DFT results

Hg4 Mg2 S1 Se5 (space group Cm, monoclinic) ((100) in-plane biaxial strain of +1.5%) was studied in r²SCAN (remark: without LO-TO splitting), where its highest zone-center phonon frequency equals 330 cm-1.
Within LDA, Cd2 Pb2 S3 Te1 (space group Pm, monoclinic) (remark: without LO-TO splitting) is found to have a highest zone-center phonon frequency of 296 cm-1.